| Compound | Space group | System | Method | Remark | Result |
|---|---|---|---|---|---|
| monoclinic HfO$_{2}$ | - | complex formed by a sulfur dopant on an oxygen site and a fluorine dopant on an oxygen site (SO–FO) | r2SCAN | F_O–S_O(+5) may not be converged; a level of F_O–S_O may be missing | transition level above valence band (+5/+3) 0.44 eV |
| RhBe | Pm-3m | (111) surface, ending in Be over Rh and, on the other side, ending in Rh over Be | r2SCAN | - | mean surface energy 2.90 J/m²; mean tensile surface stress averaged over directions 3.2 N/m |
| orthorhombic scandium rhodium silicide ScRhSi | Pnma | (100)-oriented surface, top layer Sc, then Rh | r2SCAN | - | work function 2.70 eV |
| monoclinic barium silver scandium telluride BaAgScTe$_{3}$ | P2$_{1}$/m | (100)-oriented surface, top layer Ag, then Te | r2SCAN+rVV10 | - | outer atoms move out from slab middle (Ag) -0.49 Å |
| monoclinic manganese iron boride Mn$_{3}$FeB$_{4}$ | Pm | (012)-oriented surface, top layer 2 B, then MnFe | r2SCAN | - | work function 4.90 eV |
| Ba2NbN3 | C2/c | (010) surface, ending in 2 Ba over 2 N, 2 Ba and 2 N, from the bulk band edges | HSE06 | - | electron affinity -0.27 eV |
| hexagonal barium niobium oxide BaNb$_{4}$O$_{11}$ | P6$_{3}$22 | (10$\bar{1}$0)-oriented surface, top layer half a layer of Nb$_{2}$O$_{2}$, then 2 O and 2 O, from the bulk band edges | HSE06 | - | electron affinity 5.08 eV |
| monoclinic silver titanium oxide Ag$_{2}$TiO$_{3}$ | C2/c | (110)-oriented surface, top layer Ag, then O, from the bulk band edges | r2SCAN | - | ionization potential 6.07 eV |
| trigonal indium molybdenum oxide InMoO$_{4}$ | P$\bar{3}$m1 | (01$\bar{1}$2)-oriented surface, top layer 2 O, then O, from the bulk band edges | HSE06 | - | ionization potential 7.35 eV |
| MoTe2 | Pmn21 | - | r2SCAN+rVV10 | - | layer thickness between outermost nuclei 4.10 Å; layer spacing in the crystal 7.07 Å; shortest contact between layers 3.99 Å |
| K2NiF4-type Sr$_{2}$SnO$_{4}$ | I4/mmm | tin-on-strontium antisite (SnSr) | r2SCAN with HSE06 band edges | further charges may be stable | transition level above valence band (+2/0) 2.24 eV; transition level below conduction band (+2/0) 2.27 eV |
| C4H6CuN8 | P21/c | - | HSE06 | - | calculated layer band gap 4.07 eV |